{"formula": "gaseous MoO(Me-amd)⁻", "case": "triplet, anion of: (N,N'-dimethylacetamidinato)oxomolybdenum", "xc": "r2SCAN-D4//ωB97X-D3(BJ)", "remark": "a ground state's spin is unsure", "electronic energy difference E(quintet) − E(triplet) [eV]": 0.06}